crystal, symmetry, functional, spectral reflectance R(λ) at 450 nm [%], spectral reflectance R(λ) at 550 nm [%], spectral reflectance R(λ) at 633 nm [%], spectral reflectance R(λ) at 650 nm [%]
MnRuZn2, I4/mmm, DFT (r2SCAN), 58, 55, 50, 49